Simulation summary

[HISS] O vacancy in the interface region of SiO2 on relaxed Si0.5Ge0.5(001), at a depth of 0.0 Å in amorphous SiO2 from interface 1, 2-fold coordinated by Si (remark: one site in one model; shallow levels aren't counted): thermodynamically stable charge state for all Fermi levels in the Si0.5Ge0.5 gap = 0.00 e